* cubic InAl3As4 (indium aluminum arsenide) (P-43m, No. 215), vanadium substitutional on indium, ordered phase of the alloy: DD-RSH-CAM (remark: this method missed its lab check on levels) emission width at 300 K (hole capture at charge -1) 0.27 eV
* tetragonal ZrSiO4 (I41/amd, No. 141), tantalum substitutional on zirconium: HSE06 (remark: this method missed its lab check on levels) emission width at 300 K (hole capture at charge 0) 0.72 eV
* Si2CN4 (Aea2), interstitial Ta: HSE06 (remark: a lower state may be missing; a charge may not be stable; this method missed its lab check on levels) emission width at 300 K (electron capture at charge 0) 0.77 eV
* cubic MgZn3Se4 (magnesium zinc selenide) (P-43m, No. 215), phosphorus substitutional on selenium, ordered phase of the alloy: HSE06 (remark: not checked against measurements) emission width at 300 K (electron capture at charge 0) 0.39 eV
* cubic MgZn7Se8 (magnesium zinc selenide) (F-43m, No. 216), antimony substitutional on zinc, ordered-alloy cell, site 4b, Se coordination number 4, mean interatomic distance to these Se atoms 2.47 Å: HSE06 emission width at 300 K (hole capture at charge 0) 0.42 eV
* Aurivillius-phase Ta2Bi2SrO9 (Cmc21, No. 36), palladium at an interstitial site: DD-RSH-CAM (remark: a lower state may be missing; this method missed its lab check on levels) emission width at 300 K (hole capture at charge +1) 0.78 eV
* wurtzite BeO, iridium substitutional on beryllium: DD-RSH-CAM emission width at 300 K (electron capture at charge +1) 1.04 eV
* C-type Sc2O3, ruthenium substitutional on scandium, substitutional site 8a, coordination number 6 with O ligands, mean bond length at the site 2.12 Å: HSE06 emission width at 300 K (electron capture at charge +1) 0.67 eV